First-principles data

* indium gallium zinc oxide (space group #10), Se incorporated on the O sublattice, Ga and Zn ordered in rows, charge +3, spin 1/2, on the O site with 1 Ga and 3 In at a mean 2.15 Å, about C1 symmetry, nucleus: In with 6 O at 2.14 to 2.22 Å, 4.19 Å from the atom with the most spin: DD-PBE0 on HSE06 geometries (remark: this charge is never the stable one; the isotropic part lacks core polarization) Fermi contact hyperfine parameter a of ¹¹⁵In 40.1 MHz, axial hyperfine parameter b for indium-115 (with A∥ = a + 2b) 7.88 MHz
* Cl solute at the Ir Σ5(210)[001] STGB (fcc), substituting for Ir, 1.21 solute atoms per nm²: LAK + Landauer transport (remark: the same calculation in r2SCAN missed its lab check on pure metals' clean boundaries; may not be converged) ΔRA relative to the clean boundary 0.048 fΩ m², RA 0.535 fΩ m², mean electron reflection probability 51.9 %, area-normalized Landauer conductance 0.9700 ×10¹⁵ S/m²
* fluorine-terminated m-HfO2(-111) with a F surface density of 18.3 nm⁻², ligand transfer F* + GeCl4 → Cl* + GeFCl3, which hands Cl to a top Hf atom (originally bonded to 5 F and 3 O), 1.31 nm² cell: RPBE//r2SCAN+rVV10 (remark: not checked against measurements; other bonds change too; the product has a lower form; the starting site has a lower form; the surface is metastable, as it has a lower form) E_rxn, isolated reactants to isolated products 1.67 eV, product desorption energy -0.03 eV
* amorphous In-Ga-Zn-O (In:Ga:Zn = 10:1:1), O atom (bonded to 3 In; 2.73 Å from the defect) at interstitial H (charge -1; as H on metal; nearest metals In at 1.9 Å, In at 2.0 Å, Ga at 2.8 Å, Ga at 3.0 Å and In at 3.1 Å): LAK on r2SCAN geometries (remark: such values missed their lab check; a learned potential made the glass; usually not the lowest form at this charge) ¹⁷O C_Q 4.34 MHz
* gallium mononitride (space group #186), ordered alloy with Be on 1 of 8 Ga sites, wurtzite structure, neutral Ga7BeN8 cell of symmetry P3m1, in tension along [0001], other stresses relaxed: DFT-r2SCAN (remark: on a k-mesh that may miss the band edges) theoretical E_LUMO − E_HOMO at tensile strain ε = 9.4% (0 in case of carrier doping by the impurity) 0.00 eV, theoretical E_LUMO − E_HOMO at tensile strain ε = 9.7% (0 in case of carrier doping by the impurity) 0.00 eV, theoretical E_LUMO − E_HOMO at tensile strain ε = 10% (0 in case of carrier doping by the impurity) 0.00 eV, theoretical E_LUMO − E_HOMO at tensile strain ε = 12.5% (0 in case of carrier doping by the impurity) 0.00 eV
* amorphous SiO2 surface bearing 4.1 OH groups per nm², reaction O-H* + MoF6 → O-MoF5* + HF at a full inhibitor layer of butylphosphonic acid (bound by BuPO3H2 + OH* → PC4H10O3* + H2O; 3.4 per nm²), 1.45 nm² cell: r2SCAN+rVV10 (remark: one patch of a glass that a learned potential made; the slab has a lower form) Bader charge of the reacting O atom at the transition state -1.46 e, Bader charge of the reacting H atom at the transition state 0.69 e, Bader charge of the reacting Mo atom at the transition state 3.15 e, Bader charge of the reacting F atom at the transition state -0.66 e
* ruthenium monoaluminide (space group #221), free-standing 1.12 nm thick (111) film, 13 atomic layers, both faces Al-terminated, with 6.5 N atoms/nm² adsorbed in an ordered layer on the top face, 300 K, current along [1-21]: RPBE on rescaled r2SCAN geometries (remark: not checked against measurements) ballistic conductance per width G/W at -0.2 eV relative to the Fermi level 10.9 G₀/nm, ballistic conductance per width G/W at -0.1 eV relative to the Fermi level 9.52 G₀/nm, ballistic conductance per width G/W at +0.1 eV relative to the Fermi level 7.17 G₀/nm, ballistic conductance per width G/W at +0.2 eV relative to the Fermi level 5.80 G₀/nm
* pair of neutral Nb and Pd atoms in vacuum, lowest electronic state found: scalar-relativistic r2SCAN highest occupied one-electron energy level at an internuclear separation of 0.3 Å -4.37 eV, highest occupied one-electron energy level at an internuclear separation of 0.35 Å -4.35 eV, highest occupied one-electron energy level at an internuclear separation of 0.4 Å -3.38 eV, highest occupied one-electron energy level at an internuclear separation of 0.45 Å -3.65 eV, highest occupied one-electron energy level at an internuclear separation of 0.5 Å -4.18 eV, highest occupied one-electron energy level at an internuclear separation of 0.6 Å -3.14 eV
* cyclo[C(CH2)CHCHCHCH] adsorbed on Al/Sc-terminated Al3Sc(111) precovered with 12.1 N per nm², 1.16 nm² cell: rev-vdW-DF2 (remark: the surface itself rearranges; the layer rearranges into a lower form than its reference; the layer has a lower arrangement that the search missed; may include a further rebuilding of the surface) shortest C–Al bond length between adsorbate and surface 2.10 Å, shortest C–Sc bond length between adsorbate and surface 2.50 Å, d_max(C-C) within the adsorbate 1.49 Å
* Pca2₁ HfO2 with 6.25% Si on the cation sites, clamped to the polar phase's (001) plane at -2% biaxial strain, in its own lowest orientation, one quasi-random Hf30Si2O64 cell: r2SCAN+rVV10 mean Bader net atomic charge on silicon 3.29 e, mean Bader net atomic charge on hafnium 2.73 e, mean Bader net atomic charge on oxygen -1.38 e
* an interstitial O2 molecule in amorphous In-Ga-Zn oxide (In:Ga:Zn = 3:2:1), at a site beside a void where it rests at charge 0 as a triplet O2 molecule, with O bonded to In at 2.50 Å, and O bonded to no metal, Fermi level at the conduction band minimum, against O2 gas: DD-PBE0 (remark: a learned potential made the glass; not checked against measurements, and a related check on crystals missed; without dispersion; one site in one model) energy of formation for charge state 0 1.71 eV, energy of formation for charge state -1 0.23 eV, energy of formation for charge state -2 -0.58 eV
* gaseous RhI3⁻, quartet, anion of: rhodium triiodide: ωB97X-D3(BJ) (remark: a ground state's spin is unsure) E_ZPE 0.043 eV
* vapor-phase CF3CH2CHF2 splitting into neutral CF3CH2 and CHF2 fragments, parent molecule: 1,1,1,3,3-pentafluoropropane: PBE0-D3(BJ)//ωB97X-D3(BJ) (remark: not checked against measurements) bond cleavage energy at 0 K 3.87 eV
* an isolated pair of neutral B and Rb atoms, lowest electronic state found, relative to the separate atoms: scalar-relativistic r2SCAN (remark: not checked against measurements) V(r = 0.125 Å) 8775.7 eV, V(r = 0.15 Å) 6332.9 eV, V(r = 0.2 Å) 3650.4 eV, V(r = 0.25 Å) 2345.4 eV, V(r = 0.3 Å) 1617.1 eV, V(r = 0.35 Å) 1137.5 eV
* gas-phase dissociative ionization e⁻ + GaBr3(py) → GaBr2(py)⁺ + Br + 2 e⁻, py: pyridine: ωB97M-V//ωB97X-D3(BJ) (remark: not checked against measurements) 0 K thermochemical threshold energy 9.72 eV
* pair of neutral Li and V atoms in vacuum, lowest electronic state found, head-on collision, by centre-of-mass energy: scalar-relativistic MP2 (remark: not checked against measurements) internuclear separation at closest approach for E = 3000 eV 0.1415 Å